Simulation summary

Crystal & Symmetry & Theory & Magnetic moment [μ_B/atom] \\
\hline
triclinic Sc$_2$Ge$_2$NF$_{13}$ & P$\bar{1}$, No. 2 & r2SCAN+rVV10 & 0.0 \\